Crystal & Symmetry & Method & Remark & Result \\
\hline
Ga3BNAs3 & Cm & GGA-PBEsol & without LO-TO splitting & highest zone-center phonon 814 cm⁻¹ \\
Cs1 F6 Hg1 In1 & #149 & r²SCAN & - & lowest optical phonon at the zone centre (negative if imaginary) 44.89 cm⁻¹; mean electronic relative permittivity 2.126; long-wavelength refractive index (mean over directions) 1.458; birefringence (extraordinary less ordinary index) -0.073 \\